First-principles data

1. In6GaPAs6 [Imm2]: SevenNet-0+D3(BJ) (machine-learned potential) enthalpy of formation -0.18 eV/atom